Os2TaB (Pnma, No. 62); PBE; formation energy: -0.32 eV per atom